## Cu (Fm-3m), in shear on (110) along [001], other stresses relaxed
r²SCAN results
remark: past the first instability in r2SCAN
volume change (at 21% shear strain): 3.7 %
volume change (at 24.5% shear strain): 4.8 %
volume change (at 26.4% shear strain): 5.5 %
volume change (at 28% shear strain): 6.0 %
volume change (at 29.8% shear strain): 6.5 %
volume change (at 31.5% shear strain): 7.1 %